[PET-MAD-S 1.6+D3(BJ) (machine-learned potential)] orthorhombic SiSeS (space group Ima2, #46): excess enthalpy over a mechanical mixture of C2/c SiSe₂ and C2/c SiS₂ = 6.023 meV/atom